- orthorhombic Ba₆Ti₃Te₂O₁₈ in Immm, (0 1 1) face: r2SCAN E_surf 0.77 J/m2
- triclinic Li₃CuHgZnSnSiS₈ in P1, (0 1 0) face: r2SCAN E_surf 0.32 J/m2
- monoclinic Cu₈P₂S₅ in Cm, (1 1 0) face: r2SCAN (remark: perhaps lowered by a distortion) E_surf 0.26 J/m2
- orthorhombic ordered Pd₂In₀.₅Al₀.₅ in Pmn2₁, (1 1 0) face: r2SCAN+rVV10 E_surf 1.78 J/m2
- orthorhombic Gd₃GeO₅N in Cmc2₁, (2 2 1) face: r2SCAN E_surf 1.17 J/m2
- orthorhombic ordered Cd₀.₂₅Zn₀.₇₅S in Pmn2₁, (0 1 0) face: r2SCAN+rVV10 E_surf 0.61 J/m2
- CaLuSi2 in P21/m, (001) surface: r2SCAN E_surf 0.96 J/m2
- monoclinic ordered K₁.₅Na₁.₅Be₂ZnP₃ in C2/m, (1 1 1) face: r2SCAN E_surf 0.68 J/m2
- triclinic KGaAs₂O₇ in P-1, (0 1 0) face: r2SCAN E_surf 0.47 J/m2
- Ga9As8N in P1, (10-2) surface: r2SCAN E_surf 0.66 J/m2
- Be3GePN5 in C2, (301) surface: r2SCAN E_surf 2.57 J/m2
- monoclinic Zn₃Ga₁₀GeAs₁₄ in C2, (1 1 1) face: r2SCAN E_surf 0.76 J/m2
- orthorhombic copper zinc germanium sulfide, (1 1 0) face: r2SCAN E_surf 0.34 J/m2
- triclinic (NH₄)₆Rb₃TlMg₉RuF₃₀ in P1, (-1 1 1) face: r2SCAN (remark: may be polar) E_surf 0.68 J/m2
- tetragonal Pt₃Al in P4/mbm, (1 0 0) face: r2SCAN E_surf 2.15 J/m2
- tetragonal ordered Mg₀.₅Zn₀.₅O in P4/mmm, (0 0 1) face: r2SCAN E_surf 0.97 J/m2
- LuPd3 in Pm-3m, (100) surface: r2SCAN+rVV10 E_surf 2.05 J/m2
- orthorhombic thallium(III) phosphate in Cmcm, (1 1 2) face: r2SCAN+rVV10 E_surf 0.87 J/m2
- cubic Ga₃₂As₃₁ in P-43m, (1 0 0) face: r2SCAN+rVV10 E_surf 1.03 J/m2
- Hf2Be3Bi in R-3m, (0001) surface: r2SCAN+rVV10 E_surf 0.25 J/m2
- orthorhombic Zr₃TaN₂ in Cmcm, (1 0 1) face: r2SCAN E_surf 2.09 J/m2
- rhombohedral Ba₃Sb₂Te₆ in R-3c, (11-23) face: r2SCAN (remark: perhaps lowered by a distortion) E_surf 0.23 J/m2
- K7Zn4InSe8 in Pm, (10-1) surface: r2SCAN E_surf 0.24 J/m2
- Bi3Mn2SbSeS7 in P21/m, (101) surface: r2SCAN+rVV10 E_surf 0.43 J/m2
- hexagonal zirconium difluoride in P6₃/mmc, (0001) face: r2SCAN+D4 E_surf 0.11 J/m2
- Heusler MgNi₂Sb, (1 1 0) face, spin-unpolarized: r2SCAN E_surf 0.85 J/m2
- Tl2Zn3S4 in Ibam, (001) surface: r2SCAN (remark: may be polar) E_surf 0.71 J/m2
- B2 MgAg, (1 1 1) face: r2SCAN E_surf 1.08 J/m2
- hexagonal Ti₃C in P-6m2, (10-12) face: PBEsol E_surf 2.46 J/m2
- tetragonal LaCuSb₂ in P4/nmm, (1 0 1) face: r2SCAN E_surf 0.74 J/m2
- Nb3Ag in Pm-3n, (221) surface: r2SCAN E_surf 2.18 J/m2
- monoclinic Na₅VWSe₈ in C2, (1 0 -1) face: r2SCAN+rVV10 (remark: perhaps lowered by a distortion) E_surf 0.33 J/m2